At the DFT-PBEsol level, PrFe2Si2(101) surface (I4/mmm) (3.6 Å thick film) shows a surface energy of 1.91 J/m2. At the r2SCAN+D3(BJ) level, a 2D form of ordered Sb2SSe0.5Te1.5 (Cm) (1L) (remark: doubtful) shows an ionization potential of 6.03 eV. According to rVV10, a sheet of Hf3TiS3Se5 (Pm) (1 layer) (remark: doubtful: the gap is so narrow that the bands may be inverted) has a hole mass (harmonic mean over directions) of 0.166 m_e. According to HISS, aluminium phosphide(001) surface (P4_2/mnm) (15.6 Å thick film) has a calculated band gap of 2.82 eV. Measurements on bulk AlP (zinc blende, F-43m) find a band gap of 2.43 eV (298 K). According to DFT-r2SCAN, magnesium telluride(100) surface (P4_2/mnm) (15.5 Å thick film) has an ionization potential of 6.36 eV. According to PBEsol+SOC, MnFe (P-3m1) has a density of states within about 0.2 eV of the Fermi level of 1.200 states/eV per atom. At the DFT-r2SCAN level, Nb2TiVS6O2 (C2/m) shows a magnetic moment of 0.19 μB/atom. According to DFT-r2SCAN, Si on the N site (next to 2 Ga and 4 Sc) in ordered Sc0.75Ga0.25N (Cmmm) (12.5% Si doping) has a mean distance from the doped site to its 6 nearest neighbours of 2.477 Å and a change in volume per atom of 13.89 %. According to LDA+SOC, ZrTiMn4 (P-3m1) has a density of states within about 0.4 eV of the Fermi level of 1.371 states/eV per atom. According to PET-OMAD-S (machine-learned potential), Hf4AuZnC2 (P-6m2) has a lowest optical phonon at the zone centre (negative if imaginary) of 36.37 cm⁻¹. At the PET-MAD-S 1.6+D3(BJ) (machine-learned potential) level, NaAg4Cl5 (I4/mmm) shows an elastic constant C44 of 2.55 GPa, a Poisson's ratio (Hill average) of 0.421, a longitudinal speed of sound in a polycrystal of 3.304 km/s, a transverse speed of sound in a polycrystal of 1.217 km/s and an elastic Debye temperature of 148.9 K. According to TM, Hf substituting for In (10-fold site) in tetragonal InTe (I4/mcm) (1 in 16) (remark: doubtful: it includes the strain energy of another functional's geometry) has a substitution energy of 0.59 eV. According to MS0, Y2Se2Te (Immm) has a volume of 32.6 Å³/atom. According to DFT (LDA), NbIr (Pmma) has a density of states within about 0.4 eV of the Fermi level of 0.864 states/eV per atom. According to PBEsol+DMFT, TiTaO4(001) surface (P2/c) (7.5 Å thick film) has a largest lasting moment of a d shell in the paramagnet of 0.922 μB and a largest instantaneous moment of a d shell of 1.358 μB. According to DFT-HSE06, ScGa2AlO6 (C2/c) has a calculated band gap of 4.94 eV.